First-principles data

NaOH·H2O (Pbca), holes by HSE06 with spin–orbit coupling (remark: The holes are so heavy that they may hop rather than move in bands, which the calculation assumes) -> Seebeck coefficient at 900 K and a carrier concentration of 1e+18 cm⁻³ 929 uV/K, Seebeck coefficient at 900 K and a carrier concentration of 1e+19 cm⁻³ 730 uV/K, Seebeck coefficient at 900 K and a carrier concentration of 1e+20 cm⁻³ 532 uV/K, Seebeck coefficient at 900 K and a carrier concentration of 1e+21 cm⁻³ 333 uV/K
Ba2Pt3O8 (C2/m), electrons by HSE06 with spin–orbit coupling -> Seebeck coefficient at 900 K and a carrier concentration of 1e+18 cm⁻³ -776 uV/K, Seebeck coefficient at 900 K and a carrier concentration of 1e+19 cm⁻³ -578 uV/K, Seebeck coefficient at 900 K and a carrier concentration of 1e+20 cm⁻³ -380 uV/K, Seebeck coefficient at 900 K and a carrier concentration of 1e+21 cm⁻³ -180 uV/K
KCu3Te2 (C2/m), holes by HSE06 with spin–orbit coupling -> Seebeck coefficient at 900 K and a carrier concentration of 1e+18 cm⁻³ 626 uV/K, Seebeck coefficient at 900 K and a carrier concentration of 1e+19 cm⁻³ 429 uV/K, Seebeck coefficient at 900 K and a carrier concentration of 1e+20 cm⁻³ 233 uV/K, Seebeck coefficient at 900 K and a carrier concentration of 1e+21 cm⁻³ 67 uV/K
ordered Mg0.5Zn0.5Te (P3m1), holes by HSE06 with spin–orbit coupling -> Seebeck coefficient at 900 K and a carrier concentration of 1e+18 cm⁻³ 637 uV/K, Seebeck coefficient at 900 K and a carrier concentration of 1e+19 cm⁻³ 440 uV/K, Seebeck coefficient at 900 K and a carrier concentration of 1e+20 cm⁻³ 252 uV/K, Seebeck coefficient at 900 K and a carrier concentration of 1e+21 cm⁻³ 93 uV/K
Dy2O2S (P-3m1), holes by HSE -> Seebeck coefficient at 900 K and a carrier concentration of 1e+18 cm⁻³ 727 uV/K, Seebeck coefficient at 900 K and a carrier concentration of 1e+19 cm⁻³ 529 uV/K, Seebeck coefficient at 900 K and a carrier concentration of 1e+20 cm⁻³ 331 uV/K, Seebeck coefficient at 900 K and a carrier concentration of 1e+21 cm⁻³ 139 uV/K
Cu3Ba2P4 (Ibam), holes by r2SCAN with spin–orbit coupling (remark: The undoped crystal's own electrons and holes change the coefficient by 10 μV/K or more up to 10²¹ per cm³ at 300 K, up to 10²¹ at 600 K and up to 10²¹ at 900 K, and the second set's often at heavier doping and lower temperature too. Those values, of which some even have their sign reversed, hang on the overlap, and on giving electrons and holes the same relaxation time. r2SCAN can close a real gap. HSE06 gives these bands no gap) -> Seebeck coefficient at 900 K and a carrier concentration of 1e+18 cm⁻³ 1 uV/K, Seebeck coefficient at 900 K and a carrier concentration of 1e+19 cm⁻³ 1 uV/K, Seebeck coefficient at 900 K and a carrier concentration of 1e+20 cm⁻³ 0 uV/K, Seebeck coefficient at 900 K and a carrier concentration of 1e+21 cm⁻³ -11 uV/K
N2O4 (P-1), holes by HSE06 with spin–orbit coupling -> Seebeck coefficient at 900 K and a carrier concentration of 1e+18 cm⁻³ 800 uV/K, Seebeck coefficient at 900 K and a carrier concentration of 1e+19 cm⁻³ 602 uV/K, Seebeck coefficient at 900 K and a carrier concentration of 1e+20 cm⁻³ 404 uV/K, Seebeck coefficient at 900 K and a carrier concentration of 1e+21 cm⁻³ 208 uV/K
LiHoS2 (R-3m), holes by r2SCAN with spin–orbit coupling -> Seebeck coefficient at 900 K and a carrier concentration of 1e+18 cm⁻³ 716 uV/K, Seebeck coefficient at 900 K and a carrier concentration of 1e+19 cm⁻³ 518 uV/K, Seebeck coefficient at 900 K and a carrier concentration of 1e+20 cm⁻³ 322 uV/K, Seebeck coefficient at 900 K and a carrier concentration of 1e+21 cm⁻³ 154 uV/K
Ba2TiS4 (Pnma), holes by HSE06 with spin–orbit coupling -> Seebeck coefficient at 900 K and a carrier concentration of 1e+18 cm⁻³ 741 uV/K, Seebeck coefficient at 900 K and a carrier concentration of 1e+19 cm⁻³ 542 uV/K, Seebeck coefficient at 900 K and a carrier concentration of 1e+20 cm⁻³ 346 uV/K, Seebeck coefficient at 900 K and a carrier concentration of 1e+21 cm⁻³ 160 uV/K
Mo4BiAgO14 (I4), electrons by r2SCAN with spin–orbit coupling -> Seebeck coefficient at 900 K and a carrier concentration of 1e+18 cm⁻³ -741 uV/K, Seebeck coefficient at 900 K and a carrier concentration of 1e+19 cm⁻³ -543 uV/K, Seebeck coefficient at 900 K and a carrier concentration of 1e+20 cm⁻³ -344 uV/K, Seebeck coefficient at 900 K and a carrier concentration of 1e+21 cm⁻³ -144 uV/K
HgCu2SiTeS3 (Cm), holes by r2SCAN with spin–orbit coupling (remark: The undoped crystal's own electrons and holes change the coefficient by 10 μV/K or more up to 10¹⁸ per cm³ at 600 K and up to 10¹⁹ at 900 K, and the second set's often at heavier doping and lower temperature too. Those values, of which some even have their sign reversed, hang on the gap, and on giving electrons and holes the same relaxation time. r2SCAN usually makes a gap too narrow. HSE06 gives these bands a gap of 1.21 eV) -> Seebeck coefficient at 900 K and a carrier concentration of 1e+18 cm⁻³ -165 uV/K, Seebeck coefficient at 900 K and a carrier concentration of 1e+19 cm⁻³ 156 uV/K, Seebeck coefficient at 900 K and a carrier concentration of 1e+20 cm⁻³ 351 uV/K, Seebeck coefficient at 900 K and a carrier concentration of 1e+21 cm⁻³ 174 uV/K
AlTeO3F (P21/c), electrons by HSE06 with spin–orbit coupling -> Seebeck coefficient at 900 K and a carrier concentration of 1e+18 cm⁻³ -781 uV/K, Seebeck coefficient at 900 K and a carrier concentration of 1e+19 cm⁻³ -583 uV/K, Seebeck coefficient at 900 K and a carrier concentration of 1e+20 cm⁻³ -385 uV/K, Seebeck coefficient at 900 K and a carrier concentration of 1e+21 cm⁻³ -190 uV/K
In2Ba3P4 (C2/c), holes by r2SCAN with spin–orbit coupling -> Seebeck coefficient at 900 K and a carrier concentration of 1e+18 cm⁻³ 630 uV/K, Seebeck coefficient at 900 K and a carrier concentration of 1e+19 cm⁻³ 434 uV/K, Seebeck coefficient at 900 K and a carrier concentration of 1e+20 cm⁻³ 247 uV/K, Seebeck coefficient at 900 K and a carrier concentration of 1e+21 cm⁻³ 109 uV/K
RbAuSe2O8 (C2/m), holes by HSE06 with spin–orbit coupling (remark: The holes are so heavy that they may hop rather than move in bands, which the calculation assumes) -> Seebeck coefficient at 900 K and a carrier concentration of 1e+18 cm⁻³ 807 uV/K, Seebeck coefficient at 900 K and a carrier concentration of 1e+19 cm⁻³ 609 uV/K, Seebeck coefficient at 900 K and a carrier concentration of 1e+20 cm⁻³ 410 uV/K, Seebeck coefficient at 900 K and a carrier concentration of 1e+21 cm⁻³ 207 uV/K
SnS2 (R-3m), electrons by r2SCAN with spin–orbit coupling -> Seebeck coefficient at 900 K and a carrier concentration of 1e+18 cm⁻³ -691 uV/K, Seebeck coefficient at 900 K and a carrier concentration of 1e+19 cm⁻³ -492 uV/K, Seebeck coefficient at 900 K and a carrier concentration of 1e+20 cm⁻³ -297 uV/K, Seebeck coefficient at 900 K and a carrier concentration of 1e+21 cm⁻³ -120 uV/K
ScPSe2S2 (P-1), electrons by r2SCAN with spin–orbit coupling -> Seebeck coefficient at 900 K and a carrier concentration of 1e+18 cm⁻³ -672 uV/K, Seebeck coefficient at 900 K and a carrier concentration of 1e+19 cm⁻³ -474 uV/K, Seebeck coefficient at 900 K and a carrier concentration of 1e+20 cm⁻³ -278 uV/K, Seebeck coefficient at 900 K and a carrier concentration of 1e+21 cm⁻³ -96 uV/K